We ran r2SCAN on the V_Os–Cl complex in intermetallic OsAl (space group Pm-3m) (Cl neighboring 8 Al and 5 Os, vacancy creation included, reference states: Cl₂(g) for added Cl, elemental osmium for removed Os) (remark: not checked against measurements) and found that its solution energy (without zero-point energy) is 3.04 eV and its solution energy (with zero-point energy) is 3.05 eV.